With r2SCAN+rVV10, we obtain for non-crystalline Sn0.53Ga0.38Zn0.09O1.72 (remark: a learned potential made the glass) a harmonic specific heat at 500 K of 0.492 kJ/(kg K) and a harmonic specific heat at 600 K of 0.509 kJ/(kg K). With r2SCAN+rVV10, we obtain for amorphous In64Zn23W13 oxide (remark: a learned potential made the glass) a harmonic specific heat at 500 K of 0.423 kJ/(kg K) and a harmonic specific heat at 600 K of 0.436 kJ/(kg K). With r2SCAN+rVV10, we obtain for amorphous C42H29Si29 at 2.321 g/cm³ (remark: a learned potential made the glass) a harmonic specific heat at 500 K of 1.23 kJ/(kg K) and a harmonic specific heat at 600 K of 1.34 kJ/(kg K). Calculations on non-crystalline In0.62Sn0.24W0.14O1.83 with r2SCAN+rVV10 (remark: a learned potential made the glass) yield a harmonic specific heat at 500 K of 0.410 kJ/(kg K) and a harmonic specific heat at 600 K of 0.422 kJ/(kg K). With r2SCAN+rVV10, we obtain for non-crystalline Ge0.48Te0.52 (remark: a learned potential made the glass) a harmonic specific heat at 100 K of 0.194 kJ/(kg K), a harmonic specific heat at 150 K of 0.219 kJ/(kg K), a harmonic specific heat at 200 K of 0.230 kJ/(kg K), a harmonic specific heat at 250 K of 0.236 kJ/(kg K), a harmonic specific heat at room temperature of 0.239 kJ/(kg K) and a harmonic specific heat at 400 K of 0.242 kJ/(kg K). With r2SCAN+rVV10, we obtain for non-crystalline Al0.53Ba0.22Hf0.13Sr0.12O1.395 (remark: a learned potential made the glass) a harmonic specific heat at 500 K of 0.520 kJ/(kg K) and a harmonic specific heat at 600 K of 0.540 kJ/(kg K). Calculations on non-crystalline Si0.56Ca0.32Al0.12O1.62 with r2SCAN+rVV10 (remark: a learned potential made the glass) yield a harmonic specific heat at 100 K of 0.286 kJ/(kg K), a harmonic specific heat at 150 K of 0.439 kJ/(kg K), a harmonic specific heat at 200 K of 0.561 kJ/(kg K), a harmonic specific heat at 250 K of 0.659 kJ/(kg K), a harmonic specific heat at room temperature of 0.738 kJ/(kg K) and a harmonic specific heat at 400 K of 0.854 kJ/(kg K). Calculations on non-crystalline Ge0.43Sb0.25Se0.32 with r2SCAN+rVV10 (remark: a learned potential made the glass) yield a harmonic specific heat at 500 K of 0.282 kJ/(kg K) and a harmonic specific heat at 600 K of 0.284 kJ/(kg K). With r2SCAN+rVV10, we obtain for amorphous In56Si25Sn11Zn8 oxide (remark: a learned potential made the glass) a harmonic specific heat at 500 K of 0.496 kJ/(kg K) and a harmonic specific heat at 600 K of 0.516 kJ/(kg K). With r²SCAN, we obtain for a-Ta0.4Ti0.36Si0.24 (remark: a learned potential made the glass) a harmonic specific heat at 100 K of 0.143 kJ/(kg K), a harmonic specific heat at 150 K of 0.188 kJ/(kg K), a harmonic specific heat at 200 K of 0.212 kJ/(kg K), a harmonic specific heat at 250 K of 0.227 kJ/(kg K), a harmonic specific heat at room temperature of 0.235 kJ/(kg K) and a harmonic specific heat at 400 K of 0.245 kJ/(kg K). Calculations on non-crystalline Al0.5Si0.5O1.75 with r2SCAN+rVV10 (remark: a learned potential made the glass) yield a harmonic specific heat at 500 K of 0.991 kJ/(kg K) and a harmonic specific heat at 600 K of 1.05 kJ/(kg K). Calculations on non-crystalline Hf0.5Si0.24Ba0.15Ti0.11O1.85 with r2SCAN+rVV10 (remark: a learned potential made the glass) yield a harmonic specific heat at 100 K of 0.148 kJ/(kg K), a harmonic specific heat at 150 K of 0.214 kJ/(kg K), a harmonic specific heat at 200 K of 0.268 kJ/(kg K), a harmonic specific heat at 250 K of 0.309 kJ/(kg K), a harmonic specific heat at room temperature of 0.340 kJ/(kg K) and a harmonic specific heat at 400 K of 0.382 kJ/(kg K). Calculations on non-crystalline Ta0.52Ga0.35Nb0.13O2.15 with r2SCAN+rVV10 (remark: a learned potential made the glass) yield a harmonic specific heat at 500 K of 0.418 kJ/(kg K) and a harmonic specific heat at 600 K of 0.433 kJ/(kg K). Calculations on non-crystalline As0.37Te0.29Se0.34 with r2SCAN+rVV10 (remark: a learned potential made the glass) yield a harmonic specific heat at 500 K of 0.268 kJ/(kg K) and a harmonic specific heat at 600 K of 0.270 kJ/(kg K). With r2SCAN+rVV10, we obtain for non-crystalline SiBOxNy (Si:B = 79:21, O:N = 60:40) (remark: a learned potential made the glass) a harmonic specific heat at 500 K of 1.01 kJ/(kg K) and a harmonic specific heat at 600 K of 1.08 kJ/(kg K). Calculations on amorphous Hf95Ge5 oxide with r2SCAN+rVV10 (remark: a learned potential made the glass) yield a harmonic specific heat at 500 K of 0.325 kJ/(kg K) and a harmonic specific heat at 600 K of 0.336 kJ/(kg K). Calculations on non-crystalline Ge0.18As0.41Te0.41 with r2SCAN+rVV10 (remark: a learned potential made the glass) yield a harmonic specific heat at 100 K of 0.191 kJ/(kg K), a harmonic specific heat at 150 K of 0.223 kJ/(kg K), a harmonic specific heat at 200 K of 0.237 kJ/(kg K), a harmonic specific heat at 250 K of 0.245 kJ/(kg K), a harmonic specific heat at room temperature of 0.249 kJ/(kg K) and a harmonic specific heat at 400 K of 0.253 kJ/(kg K). Calculations on amorphous Si66La34 oxynitride with 15% N with r2SCAN+rVV10 (remark: a learned potential made the glass) yield a harmonic specific heat at 500 K of 0.604 kJ/(kg K) and a harmonic specific heat at 600 K of 0.636 kJ/(kg K). With r2SCAN+rVV10, we obtain for non-crystalline Ge0.74Bi0.2Al0.06O1.87 (remark: a learned potential made the glass) a harmonic specific heat at 500 K of 0.488 kJ/(kg K) and a harmonic specific heat at 600 K of 0.507 kJ/(kg K). With r2SCAN+rVV10, we obtain for non-crystalline C–H (84 at.% C and 16 at.% H, mass density 2.822 g cm⁻³) (remark: a learned potential made the glass; the glass is under strong stress) a harmonic specific heat at 500 K of 1.30 kJ/(kg K) and a harmonic specific heat at 600 K of 1.51 kJ/(kg K). Calculations on non-crystalline La0.61Si0.22Al0.11Zr0.06O1.64 with r2SCAN+rVV10 (remark: a learned potential made the glass) yield a harmonic specific heat at 100 K of 0.185 kJ/(kg K), a harmonic specific heat at 150 K of 0.265 kJ/(kg K), a harmonic specific heat at 200 K of 0.323 kJ/(kg K), a harmonic specific heat at 250 K of 0.366 kJ/(kg K), a harmonic specific heat at room temperature of 0.397 kJ/(kg K) and a harmonic specific heat at 400 K of 0.440 kJ/(kg K). Calculations on non-crystalline Sn0.55In0.39W0.06O1.865 with r2SCAN+rVV10 (remark: a learned potential made the glass) yield a harmonic specific heat at 100 K of 0.158 kJ/(kg K), a harmonic specific heat at 150 K of 0.232 kJ/(kg K), a harmonic specific heat at 200 K of 0.289 kJ/(kg K), a harmonic specific heat at 250 K of 0.331 kJ/(kg K), a harmonic specific heat at room temperature of 0.362 kJ/(kg K) and a harmonic specific heat at 400 K of 0.402 kJ/(kg K). With r²SCAN, we obtain for a-W0.52Zr0.48 (remark: a learned potential made the glass) a harmonic specific heat at 100 K of 0.130 kJ/(kg K), a harmonic specific heat at 150 K of 0.154 kJ/(kg K), a harmonic specific heat at 200 K of 0.164 kJ/(kg K), a harmonic specific heat at 250 K of 0.169 kJ/(kg K), a harmonic specific heat at room temperature of 0.172 kJ/(kg K) and a harmonic specific heat at 400 K of 0.175 kJ/(kg K). With r2SCAN+rVV10, we obtain for amorphous Sn61In39 oxide (remark: a learned potential made the glass) a harmonic specific heat at 500 K of 0.430 kJ/(kg K) and a harmonic specific heat at 600 K of 0.444 kJ/(kg K).